DFT results

compound	system	method	remark	result
cleavage of HCHO* into CH₂* and O* on the (0001) face of ruthenium predosed with 3.1 Me-amd per square nanometre	1.59 nm² cell, Me-amd: N,N'-dimethylacetamidinate	rev-vdW-DF2	this method missed its lab check on clean surfaces' barriers; any barrier to entering the layer is left out	transition-state energy referenced to the vapour-phase reactant -0.31 eV
InGaZnO₄ (amorphous, 6.9 surface OH per nm²)	N atom (in C6H17HfN2O; bonded to 2 C and Hf, and to Ga of the surface) of the adsorbed product of the step O-Hf(NEtMe)3* + H2O → O-Hf(NEtMe)2(OH)* + HNEtMe (earlier: Hf(NEtMe)4 binds at O-H and loses NEtMe as HNEtMe), coverage 0.86 × 10¹⁴ cm⁻²	HSE06 ΔSCF on r2SCAN+rVV10 geometries	its lab check passed, but had no case like this; one small patch, and a learned potential made the glass; the surface is metastable, as it has a lower form; the product may have lower forms	N 1s binding energy (referenced to the vacuum level of the adsorbate-free surface, calibrated to one measured line) 402.99 eV